[LAK on r²SCAN geometries] a-InGaZnO4 (cooling rate 3 K/ps), In atom (neighbours O at 2.05, 2.10, 2.12, 2.15 and 2.25 Å; nearest metal Ga at 3.02 Å; 2.12 Å from the defect) at an O vacancy (charge +2; the missing O was bonded to 1 In, 1 Ga and 2 Zn; nearest metals Ga at 1.9 Å, In at 2.1 Å, Zn at 2.5 Å, Zn at 2.5 Å and In at 3.7 Å) (remark: such values missed their lab check, which had only other elements; a learned potential made the glass): ¹¹⁵In quadrupolar coupling constant C_Q = -112 MHz, EFG asymmetry parameter η = 0.41